Computed values

Ba3Sr4(BO3)3F5 [No. 186] was studied in r2SCAN meta-GGA, where its orientationally averaged clamped-ion permittivity equals 2.85.
rubidium tetracyanoborate [No. 88] was studied in r2SCAN meta-GGA (remark: The slope is steeper than 3 meV/K, far beyond any that we have tested, so it's doubtful), where its orientationally averaged clamped-ion permittivity equals 2.20, its ⟨ε_static⟩ equals 3.7, its average polar optical phonon energy ħω_po equals 18 meV and its mean energy of the phonon modes ⟨Eph⟩ equals 73 meV.
Within r2SCAN+rVV10 and r2SCAN, BaSrAgBi [No. 216] is found to have an orientationally averaged clamped-ion permittivity of 29.92.
Within r2SCAN meta-GGA, chalcopyrite magnesium silicon arsenide is found to have an orientationally averaged clamped-ion permittivity of 8.70, a ⟨ε_static⟩ of 10.8, an average polar optical phonon energy ħω_po of 44 meV and a mean energy of the phonon modes ⟨Eph⟩ of 28 meV.
Within r2SCAN meta-GGA, LuCuO3 [No. 62] is found to have an orientationally averaged clamped-ion permittivity of 9.95.
Within r2SCAN+rVV10 and r2SCAN, BaCa2ZnSe4 [No. 63] is found to have an orientationally averaged clamped-ion permittivity of 5.40.
Within r2SCAN+rVV10 and r2SCAN, stannite Cu2ZnSiTe4 [I-42m] is found to have an orientationally averaged clamped-ion permittivity of 11.13.